triclinic ordered Ta0.5Nb3.5Al0.5Ga0.5Ge (P1, no. 1) by vdW-DF2 => computed band gap 0.0 eV